DFT results

Crystal & Case & Theory & Remark & Result \\
\hline
amorphous oxide with a metal composition of In:Ga:Zn = 10:1:1 & O atom (bonded to 3 In; 3.72 Å from the defect) at an O vacancy holding one H (charge -1; as H on metal; the missing O was bonded to 4 In; nearest metals In at 2.0 Å, In at 2.0 Å, In at 2.5 Å, In at 2.5 Å and Zn at 3.4 Å) & HSE06 on r²SCAN geometries & such values missed their lab check; a learned potential made the glass; it may ionize in a larger cell; metals trap two of the electrons, and in HSE06 such forms are almost never as stable as charge +1 & NQCC C_Q for ¹⁷O 5.08 MHz \\
amorphous oxide with a metal composition of In:Ga:Zn = 2:1:3 & O atom (bonded to 1 In, 1 Ga and 1 Zn at 1.93 to 2.13 Å), defect-free, quenched sample 3 & r²SCAN with semicore states & such values missed their lab check; a learned potential made the glass & NQCC C_Q for ¹⁷O -2.89 MHz \\
amorphous In-Ga-Zn oxide (In:Ga:Zn = 1:4:1) & O atom (bonded to 3 Ga; 2.90 Å from the defect) at an O vacancy holding one H (charge -1; as H on metal; the missing O was bonded to 2 Ga and 1 Zn; nearest metals Zn at 1.6 Å, Ga at 1.7 Å, Ga at 1.9 Å, Ga at 3.2 Å and Ga at 3.2 Å) & r2SCAN & such values missed their lab check; a learned potential made the glass; metals trap two of the electrons, and in HSE06 such forms are almost never as stable as charge +1 & NQCC C_Q for ¹⁷O 4.18 MHz; electric field gradient asymmetry parameter 0.69 \\
amorphous In-Ga-O with In:Ga = 3:1 & O atom (bonded to 4 In; 3.66 Å from the defect) at interstitial H (charge -1; as a hydroxyl; nearest metals In at 2.5 Å, In at 2.6 Å, In at 2.8 Å, In at 3.0 Å and In at 3.3 Å) & r2SCAN & such values missed their lab check; a learned potential made the glass; it may ionize in a larger cell; metals trap two of the electrons, and in HSE06 such forms are almost never as stable as charge +1 & NQCC C_Q for ¹⁷O 0.99 MHz; electric field gradient asymmetry parameter 0.75 \\